Calculated properties

DD-r²SCANH with spin-orbit coupling gives AgGaSTe [Cc, monoclinic] a theoretical VBM–CBM gap of 1.75 eV.